DFT results

Calculations on Ti2ON2 (space group P1) with DFT (r2SCAN) yield a shortest Ti–N distance of 1.93 angstrom and a shortest Ti–O distance of 2.00 angstrom.

With DFT (r2SCAN), we obtain for V$_{6}$CrFe (space group Cmmm) a shortest V–V bond length of 2.48 angstrom, a shortest V–Cr distance of 2.50 angstrom and a shortest V–Fe distance of 2.50 angstrom.

Calculations on Rb2Bi2US6 (rubidium bismuth uranium sulfide) (space group C2/m, No. 12) with r²SCAN+rVV10 yield a shortest U–S distance of 2.71 angstrom, a shortest Bi–S distance of 2.81 angstrom and a shortest Rb–S distance of 3.33 angstrom.

Calculations on Ti$_{4}$Sb$_{3}$ (space group I$\bar{4}$3d) with DFT (r2SCAN) yield a shortest Ti–Sb distance of 2.82 angstrom.

With r²SCAN+rVV10, we obtain for K2S3 (space group Cmc21) a shortest S–S bond length of 2.09 angstrom and a shortest K–S distance of 3.08 angstrom.

With DFT (r2SCAN), we obtain for Cs$_{2}$AgPbF$_{6}$ (space group Fm$\bar{3}$m) a shortest Ag–F distance of 2.30 angstrom, a shortest Pb–F distance of 2.31 angstrom and a shortest Cs–F distance of 3.26 angstrom.

With DFT (r2SCAN), we obtain for Ca$_{2}$Pd$_{5}$InAl$_{2}$ (space group P4/mbm) a shortest Pd–Al distance of 2.48 angstrom, a shortest Pd–In distance of 2.84 angstrom and a shortest Ca–Al distance of 2.93 angstrom.

With DFT (r2SCAN), we obtain for CaCu$_{2}$Sb$_{2}$ (space group I4/mmm) a shortest Cu–Sb distance of 2.60 angstrom and a shortest Ca–Sb distance of 3.41 angstrom.